Formula & System & Method & Remark & Result \\
\hline
a-In-Ga-O (cation ratio In:Ga = 1:1) & In atom (bonded to 5 O at 2.05 to 2.37 Å) (the lower in coupling of 2 such), no defects, quench #8 & LAK on r2SCAN geometries & such values missed their lab check, which had only other elements; a learned potential made the glass & ¹¹⁵In C_Q -257 MHz \\
a-In-Zn-O (cation ratio In:Zn = 5:1) & In atom (bonded to 5 O; 3.22 Å from the defect) at interstitial H (charge -1; as a hydroxyl; nearest metals Zn at 2.6 Å, In at 2.6 Å, In at 2.7 Å, In at 2.8 Å and In at 2.8 Å) & HSE06 on r2SCAN geometries & such values missed their lab check, which had only other elements; a learned potential made the glass; it may ionize in a larger cell; metals trap two of the electrons, and in HSE06 such forms are almost never as stable as charge +1; includes a lasting rearrangement of the glass; the sign means little, as η is near 1 & ¹¹⁵In C_Q 131 MHz \\
amorphous mixed oxide of indium, gallium and zinc in the atomic proportions 2:1:3 & In atom (bonded to 6 O; 3.93 Å from the defect) at interstitial H (charge -1; as H on metal; nearest metals Zn at 1.7 Å, In at 1.9 Å, Zn at 2.9 Å, Zn at 3.4 Å and Ga at 3.5 Å) & LAK on r2SCAN geometries & such values missed their lab check, which had only other elements; a learned potential made the glass; usually not the lowest form at this charge; includes a lasting rearrangement of the glass & ¹¹⁵In C_Q 193 MHz \\
a-In-Zn-O (cation ratio In:Zn = 2:1) & In atom (bonded to 6 O; 3.85 Å from the defect) at interstitial H (charge -1; as a hydroxyl; nearest metals In at 2.4 Å, In at 2.6 Å, Zn at 2.7 Å, Zn at 2.7 Å and In at 2.8 Å) & r²SCAN & such values missed their lab check, which had only other elements; a learned potential made the glass; it may ionize in a larger cell; metals trap two of the electrons, and in HSE06 such forms are almost never as stable as charge +1 & ¹¹⁵In C_Q -177 MHz; asymmetry parameter η of the electric field gradient tensor 0.65 \\
a-In-Zn-O (cation ratio In:Zn = 1:2) & In atom (bonded to 5 O; 3.26 Å from the defect) at an O vacancy (charge +2; the missing O was bonded to 1 In and 3 Zn; nearest metals Zn at 1.6 Å, Zn at 2.2 Å, Zn at 2.2 Å, In at 3.2 Å and In at 3.3 Å) & r²SCAN & such values missed their lab check, which had only other elements; a learned potential made the glass; includes a lasting rearrangement of the glass & ¹¹⁵In C_Q 307 MHz; asymmetry parameter η of the electric field gradient tensor 0.35 \\
a-In-Ga-O (cation ratio In:Ga = 2:1) & In atom (bonded to 6 O; 2.55 Å from the defect) at interstitial H (charge -1; as a hydroxyl; nearest metals In at 2.5 Å, In at 2.7 Å, In at 2.7 Å, In at 2.7 Å and In at 2.8 Å) & LAK on r2SCAN geometries & such values missed their lab check, which had only other elements; a learned potential made the glass; metals trap two of the electrons, and in HSE06 such forms are almost never as stable as charge +1; includes a lasting rearrangement of the glass & ¹¹⁵In C_Q -156 MHz \\
amorphous In-Ga-Zn oxide (In:Ga:Zn = 2:3:1) & In atom (bonded to 5 O at 2.08 to 2.31 Å), defect-free, quenched sample 8 & r2SCAN with semicore states & such values missed their lab check, which had only other elements; a learned potential made the glass & ¹¹⁵In C_Q -206 MHz \\
a-In-Ga-O (cation ratio In:Ga = 3:1) & In atom (bonded to 4 O and 1 H; to 5 O without the defect; 1.91 Å from the defect) at an O vacancy holding one H (charge +1; as H on metal; the missing O was bonded to 3 In and 1 Ga; nearest metals In at 2.0 Å, In at 2.1 Å, Ga at 2.1 Å, In at 2.7 Å and Ga at 3.7 Å) & LAK on r2SCAN geometries & such values missed their lab check, which had only other elements; a learned potential made the glass & ¹¹⁵In C_Q 133 MHz \\
amorphous In$_{2}$O$_{3}$ (a-In$_{2}$O$_{3}$) & In atom (bonded to 5 O; to 6 O without the defect; 2.89 Å from the defect) at an O vacancy holding two H (charge +2; as one H on metal and a hydroxyl; the missing O was bonded to 3 In; nearest metals In at 2.2 Å, In at 2.3 Å, In at 2.4 Å, In at 3.2 Å and In at 3.2 Å) & HSE06 on r2SCAN geometries & such values missed their lab check, which had only other elements; a learned potential made the glass & ¹¹⁵In C_Q -351 MHz \\
amorphous In-Zn oxide (In:Zn = 1:1) & In atom (bonded to 5 O; 3.07 Å from the defect) at interstitial H (charge +1; as a hydroxyl; nearest metals Zn at 2.5 Å, Zn at 2.6 Å, Zn at 2.6 Å, In at 2.6 Å and In at 2.8 Å) & LAK on r2SCAN geometries & such values missed their lab check, which had only other elements; a learned potential made the glass & ¹¹⁵In C_Q 214 MHz \\
amorphous mixed oxide of indium, gallium and zinc in the atomic proportions 5:1:3 & In atom (bonded to 6 O; to 5 O without the defect; 2.47 Å from the defect) at an O vacancy (charge +2; the missing O was bonded to 2 In and 1 Ga; nearest metals In at 1.4 Å, In at 2.5 Å, Zn at 2.9 Å, Ga at 3.0 Å and Zn at 3.3 Å) & HSE06 on r2SCAN geometries & such values missed their lab check, which had only other elements; a learned potential made the glass; includes a lasting rearrangement of the glass & ¹¹⁵In C_Q 171 MHz \\
amorphous In-Ga-Zn oxide (In:Ga:Zn = 4:1:1) & In atom (bonded to 5 O; 3.24 Å from the defect) at interstitial H (charge +1; as a hydroxyl; nearest metals Ga at 2.3 Å, Ga at 2.6 Å, In at 2.7 Å, Zn at 3.2 Å and In at 3.2 Å) & LAK on r2SCAN geometries & such values missed their lab check, which had only other elements; a learned potential made the glass & ¹¹⁵In C_Q 114 MHz \\
amorphous In-Ga-Zn oxide (In:Ga:Zn = 3:2:1) & In atom (bonded to 6 O; to 5 O without the defect; 3.97 Å from the defect) at an O vacancy (charge 0; the missing O was bonded to 1 In and 2 Ga; nearest metals Ga at 1.5 Å, Ga at 1.7 Å, In at 2.7 Å, Ga at 3.3 Å and Zn at 3.6 Å) & r²SCAN & such values missed their lab check, which had only other elements; a learned potential made the glass & ¹¹⁵In C_Q 232 MHz; asymmetry parameter η of the electric field gradient tensor 0.64 \\
amorphous mixed oxide of indium, gallium and zinc in the atomic proportions 3:1:1 & In atom (bonded to 4 O; 3.89 Å from the defect) at interstitial H (charge -1; as a hydroxyl; nearest metals Zn at 2.4 Å, In at 2.6 Å, Ga at 2.6 Å, In at 2.7 Å and In at 2.9 Å) & LAK on r2SCAN geometries & such values missed their lab check, which had only other elements; a learned potential made the glass; metals trap two of the electrons, and in HSE06 such forms are almost never as stable as charge +1; includes a lasting rearrangement of the glass & ¹¹⁵In C_Q 216 MHz \\
amorphous InGaZnO$_{4}$ (a-InGaZnO$_{4}$) & In atom (bonded to 5 O; 3.80 Å from the defect) at interstitial H (charge +1; as a hydroxyl; nearest metals Ga at 2.5 Å, Ga at 2.5 Å, In at 2.8 Å, In at 2.8 Å and Ga at 3.2 Å) & r²SCAN & such values missed their lab check, which had only other elements; a learned potential made the glass; includes a lasting rearrangement of the glass; the sign means little, as η is near 1 & ¹¹⁵In C_Q -131 MHz; asymmetry parameter η of the electric field gradient tensor 0.91 \\
amorphous mixed oxide of indium, gallium and zinc in the atomic proportions 2:1:2 & In atom (bonded to 5 O; to 6 O without the defect; 3.95 Å from the defect) at an O vacancy holding one H (charge +1; as H on metal; the missing O was bonded to 2 Ga and 1 Zn; nearest metals Ga at 1.7 Å, Zn at 2.1 Å, Ga at 2.8 Å, Zn at 2.9 Å and In at 3.4 Å) & HSE06 on r2SCAN geometries & such values missed their lab check, which had only other elements; a learned potential made the glass; includes a lasting rearrangement of the glass & ¹¹⁵In C_Q 170 MHz \\
amorphous In-Ga-Zn oxide (In:Ga:Zn = 10:1:1) & In atom (bonded to 4 O; 3.43 Å from the defect) at an O vacancy (charge +2; the missing O was bonded to 2 In and 2 Zn; nearest metals Zn at 2.2 Å, In at 2.3 Å, In at 2.5 Å, Zn at 2.5 Å and In at 3.4 Å) & HSE06 on r2SCAN geometries & such values missed their lab check, which had only other elements; a learned potential made the glass & ¹¹⁵In C_Q -301 MHz \\
amorphous In-Ga oxide (In:Ga = 1:5) & In atom (bonded to 4 O at 2.02 to 2.08 Å), defect-free, quenched sample 8 & r2SCAN with semicore states & such values missed their lab check, which had only other elements; a learned potential made the glass & ¹¹⁵In C_Q 252 MHz \\
a-In-Ga-O (cation ratio In:Ga = 1:2) & In atom (bonded to 5 O at 2.11 to 2.31 Å), no defects, quench #6 & LAK on r2SCAN geometries & such values missed their lab check, which had only other elements; a learned potential made the glass & ¹¹⁵In C_Q 333 MHz \\